Calculated properties

| formula | symmetry | case | theory | result |
|---|---|---|---|---|
| hulsite (Fe3O5B) | - | - | r2SCAN+U | formation energy per atom -1.91 eV/atom |
| rhombohedral Ca3C6ICl5 | R3m | - | r2SCAN+rVV10 | formation energy per atom -1.56 eV/atom |
| monoclinic Ba3O5C | C2/c | - | DFT (r2SCAN) | net magnetization 0.00 μB per atom |
| monoclinic PtPd2S6 | P2_1/c | non-spin-polarized | r2SCAN+rVV10 | mass density 5.75 g/cm^3; cohesive energy 4.07 eV/atom |